DFT results

Crystal & Space group & Case & Method & Remark & Result \\
\hline
SnPbGe2 & Cc & - & DFT-r2SCAN & - & density 6.478 g cm⁻³; average nearest-neighbor distance 2.673 Å; a 8.787 Å; lattice parameter b 15.21 Å; cell parameter along the c axis 8.457 Å; lattice angle β of the conventional cell 121.2 ° \\
LaScAl2O6 & P4/mmm & at 6 GPa & DFT-PBEsol & - & effective mass of electrons 0.72 m₀ \\
CrPd3 & I4/mmm & (001)-plane biaxial strain: -2.4%, cell clamped out of plane & WC & - & net magnetization 0.6 μB/atom \\
UCo4Ga & F-43m & - & DFT-HSE06 & - & cell volume per atom 13 A^3/atom \\
MgHg2SSe2 & Cmc21 & - & PET-MAD-S 1.6 (machine-learned potential) & without LO-TO splitting & maximum zone-center phonon frequency (no LO-TO splitting) 345 cm-1 \\
VNb2Cr2N5 & Imm2 & - & HSE12 & - & calculated bandgap 0.0 eV \\
DyCu2Ga2 & I4/mmm & on the lattice of DyCu2Si2 & BEEF-vdW & - & electron spin polarization in an energy window around E_F -68.15 %; max. atomic spin moment m_s 4.622 Bohr magnetons \\
ordered BiSbS0.5Te2.5 & R3m & - & PBEsol0 & - & calculated bandgap 1.3 eV \\
SrPd3Ge & Imma & - & r2SCAN+rVV10 & - & cell volume per atom 20 A^3/atom \\
Sr2Ca2Sb2S & I4/mmm & - & MS-PBEl & - & cell volume per atom 34 A^3/atom \\
Nb3MoSe2Te6 & P3m1 & - & r2SCAN+rVV10 & - & density 7.020 g cm⁻³; average nearest-neighbor distance 2.733 Å; a 3.591 Å; cell parameter along the c axis 27.49 Å; average Nb-site bond length (6 nearest neighbors) 2.735 Å \\
In2Ti2O7 & C2/m & - & SevenNet-l3i5 (machine-learned potential) & - & Voigt–Reuss–Hill shear modulus 39.46 GPa; isotropic Young's modulus in the Voigt–Reuss–Hill (VRH) scheme 106.8 GPa; ν_VRH 0.353; isotropic aggregate V_P 6.109 km/s; transverse sound velocity v_t of the polycrystalline aggregate 2.913 km/s; θ_D from elastic constants 402.8 K \\
MoNi3 & P63/mmc & - & LDA (VWN) & - & DOS near E_F (about ±0.2 eV) 1.052 states/eV per atom \\
Ge3S2Te4 & P3m1 & in the unit cell of Hf3S2Te4 & r2SCAN+D3(BJ) & - & DOS near E_F (about ±0.2 eV) 0.532 states/eV per atom \\
ordered ZnS0.4Se0.4Te0.2 & P-1 & - & DFT (LDA) & - & DOS near E_F (about ±0.2 eV) 0.121 states/eV per atom \\
YCoGa5 & P4/mmm & - & DFT-r2SCAN & - & formation energy from the elements -0.5 eV atom⁻¹ \\
Co7Sn & Fm-3m & - & SCAN & - & DOS near E_F (about ±0.2 eV) 0.520 states/eV per atom; electron spin polarization in an energy window around E_F -21.70 %; max. atomic spin moment m_s 1.643 Bohr magnetons \\
PbZrN2 & R-3m & in the unit cell of CaZrN2 & AM05 & doubtful: the gap is so narrow that the bands may be crossed or inverted & calculated bandgap 0.0 eV \\
Cr4ZrSe8 & P-3m1 & - & PBEsol+SOC & - & net magnetization 0.8 μB/atom \\
K4WO5 & I4 & - & DFT-PBEsol & - & cell volume per atom 18 A^3/atom \\
YNiAlGa & Cmc21 & - & DFT-HSE06 & - & calculated bandgap 0.0 eV \\
MnCo4Ni & P2/m & - & SevenNet-0 (machine-learned potential) & without LO-TO splitting & maximum zone-center phonon frequency (no LO-TO splitting) 285 cm-1 \\
NbW3S4Se4 & Imm2 & - & PET-OMat-S (machine-learned potential) & doubtful: it includes the strain energy of another functional's geometry & formation energy from the elements -0.7 eV atom⁻¹ \\
Ti5Al11 & P4mm & +1.2% uniaxial deformation along [110] & DFT-PBEsol & - & DOS near E_F (about ±0.4 eV) 0.484 states/eV per atom; strain energy E_s 1.361 meV per atom; uniaxial normal stress (compression negative) 2.465 GPa \\
Ge5Si4C3 & Pm & [001]–[010] shear strain: +3.6% & SevenNet-0 (machine-learned potential) & - & strain energy E_s 1.949 meV per atom; τ_shear 1.021 GPa \\
InSiTe3 & - & two-dimensional crystal, isotropic in-plane strain of -1.5% & DFT-HSE06 & - & calculated minimum direct band gap 1.535 eV; strain energy E_s 4.571 meV per atom; mean in-plane 2D stress (positive = tensile) -1.159 N/m \\
PtTiNb2S8 & P3m1 & under 4.5 GPa pressure & SG4 & - & DOS near E_F (about ±0.4 eV) 0.382 states/eV per atom \\
fcc metallic silver & - & ε_biax = -1.5% in the (110) plane & DFT-PBEsol & - & DOS near E_F (about ±0.2 eV) 0.259 states/eV per atom; average v_F 14.28 10⁵ m/s; avg. in-plane stress (+ = tension) -2.956 GPa \\
B2 CuZr & - & - & DFT-r2SCAN & - & cell volume per atom 17 A^3/atom \\
Mn3Co4Ge & P4/mmm & - & SOGGA & - & net magnetization 1.6 μB/atom \\
La2Ru2SnSi & P4mm & - & HSE12s+SOC & - & DOS near E_F (about ±0.2 eV) 0.729 states/eV per atom \\
Li3CuF6 & R3 & - & PBEsol+DMFT & - & maximum dynamically screened moment of a d shell in the paramagnetic state 1.791 Bohr magnetons; largest equal-time local magnetic moment of any d shell 1.840 Bohr magnetons \\